Simulation summary

methylated a-SiO$_2$ (SiOCH model) with 2.8 Si-CH$_3$ and 1.4 OH per nm², isopropanol adsorbed, 1.45 nm² cell, gas at 10 Pa by transition-state theory on rev-vdW-DF2//r²SCAN+rVV10 (remark: not checked against measurements; one patch of a glass that a learned potential made; the slab may have a lower form) → log10 of the equilibrium fractional coverage by the intact molecule, ignoring reactions (250 °C) -6.0
bare Ru(0001), RuO4 adsorbed on a full inhibitor layer of trimethoxy(propyl)silane (bound by Si(nPr)(OMe)3 → SiC6H15O3* + ½ H2; 1.9 per nm²), 1.57 nm² cell, gas at 10 Pa by transition-state theory on r²SCAN+rVV10 (remark: not checked against measurements; with estimated vibrations) → log10 of the equilibrium fractional coverage by the intact molecule, ignoring reactions (250 °C) 0.0